First-principles data

(100) RuCoNiCu surface (I-4m2), 7.1 Å film
functional: r²SCAN
theoretical VBM–CBM gap: 0.00 eV

wurtzite AlN (P63mc), P substituting for N, 1 in 18
functional: GGA-PBE
energy of substitution: 3.95 eV

hcp Au (P63/mmc), In substituting for Au, 1 in 36
functional: GGA-PBE
remark: doubtful
density of states within about 0.4 eV of the Fermi energy: 0.304 states/eV per atom

ordered Ge0.25Si0.75 (P3m1), neutral Si vacancy (V_Si) (next to 1 Ge and 3 Si), 72-atom cell, Si-rich
functional: LDA
remark: doubtful: it includes the strain energy of another functional's geometry
formation energy E_f: 3.11 eV